{"compound": "three-coordinated Si defect (2 × Si, 1 × O neighbors) near the interface of Si(001) with a SiO2/HfO2 stack, SiO2 next to the Si", "system": "0.6 Å into the Si from interface 1, the upper (001) face of Si against SiO2, total charge 0, reaction: Si• + HCl → Si-Cl + H", "method": "r2SCAN+rVV10", "remark": "one path at one site in one model; the released atom ends up bonded, not free; not checked against measurements", "ΔEIS vs. DB⁰ + HCl(g) [eV]": 0.24, "energy of the transition state with respect to the neutral dangling bond plus free HCl [eV]": 0.69, "reaction energy from isolated reactants to isolated products [eV]": 0.38}
{"compound": "N3≡Ga• dangling bond near the SiO2/Al0.25Ga0.75N polar-face interfaces", "system": "0.6 Å into the Al0.25Ga0.75N from interface 1, the metal face, (0001), of Al0.25Ga0.75N against SiO2, total charge 0, reaction: Ga• + HCl → Ga-Cl + H", "method": "LC-ωPBE", "remark": "one path at one site in one model; the released atom ends up bonded, not free; an end point may not be fully relaxed; may include a change elsewhere in the stack; the path dips below its start; not checked against measurements", "ΔEIS vs. DB⁰ + HCl(g) [eV]": 0.57}
{"compound": "a Si dangling bond (backed by three O) near the interface of SiO2 on Si(001) (model 3)", "system": "3.6 Å into the amorphous SiO2 from interface 2, total charge 0, reaction: Si• + HCl → Si-Cl + H", "method": "HISS", "remark": "one path at one site in one model; the released atom ends up bonded, not free; not checked against measurements", "ΔEIS vs. DB⁰ + HCl(g) [eV]": -0.04, "energy of the transition state with respect to the neutral dangling bond plus free HCl [eV]": 0.39, "reaction energy from isolated reactants to isolated products [eV]": -0.46}
{"compound": "near-interface Si dangling bond with two C and one N back-bonds at nitrided SiO2 on 4H-SiC(11-20)", "system": "0.6 Å into the 4H-SiC from interface 1, total charge 0, reaction: Si• + HCl → Si-Cl + H", "method": "RPBE", "remark": "one path at one site in one model; the start is hardly a minimum; the reactants have a lower arrangement; not checked against measurements", "ΔEIS vs. DB⁰ + HCl(g) [eV]": 1.71}
{"compound": "Ga dangling bond back-bonded to three N atoms near the Al2O3/Al0.25Ga0.75N(0001) interface", "system": "0.9 Å into the Al0.25Ga0.75N from interface 1, the Ga face, (0001), of Al0.25Ga0.75N against Al2O3, total charge 0, reaction: Ga• + HCl → Ga-Cl + H", "method": "HISS", "remark": "one path at one site in one model; not checked against measurements", "ΔEIS vs. DB⁰ + HCl(g) [eV]": 2.24, "energy of the transition state with respect to the neutral dangling bond plus free HCl [eV]": 2.30, "relative energy of the final state (zero: separated neutral dangling bond and HCl gas molecule) [eV]": 1.68, "reaction energy from isolated reactants to isolated products [eV]": 1.41}
{"compound": "Ga dangling bond with two As and one O back-bond near the Al2O3/cation-terminated In0.5Ga0.5As(001) interface", "system": "0.5 Å into the In0.5Ga0.5As from interface 2, the lower cation-terminated (001) face of In0.5Ga0.5As against Al2O3, total charge 0, reaction: Ga• + HCl → Ga-Cl + H", "method": "HISS", "remark": "one path at one site in one model; the dangling bond's spin starts on another atom; the released atom ends up bonded, not free; not checked against measurements", "ΔEIS vs. DB⁰ + HCl(g) [eV]": 0.19, "energy of the transition state with respect to the neutral dangling bond plus free HCl [eV]": 0.35, "reaction energy from isolated reactants to isolated products [eV]": 0.48}